| Formula | System | Functional | Remark | Log10 of the uptake rate on W(110) over that on ZnO (150 °C) | Log10 of the uptake rate on W(110) over that on ZnO (250 °C) | Log10 of the uptake rate on W(110) over that on ZnO (350 °C) |
|---|---|---|---|---|---|---|
| bare W(110) versus hydroxylated wurtzite ZnO(0001), with 5.6 bridging OH per nm² | initial uptake of tetrakis(dimethylamido)hafnium with no inhibitor, precursor gas at 10 Pa | transition-state theory on rev-vdW-DF2//r²SCAN+rVV10 (no better than guessing on published processes) | this method missed its lab check on sticking probabilities; first steps on ideal surfaces, not a film's selectivity; this approach missed its lab check on selectivity; uptake on W(110) may be too high; uptake on ZnO may be too high | 0.0 | 0.0 | 0.0 |